| Compound | Symmetry | Theory | Volume [Å³ per atom] |
|---|---|---|---|
| Br8CaGe3 | R-3m, #166 | r²SCAN+rVV10 | 30.0 |
| InMgPt4Sc2 | P4/mmm, #123 | DFT-r2SCAN | 17.1 |
| La5GeBi4 | I4/m | r²SCAN+rVV10 | 35.1 |
| Eu2Pt3Sn5 | Cmc21, #36 | DFT-r2SCAN | 22.6 |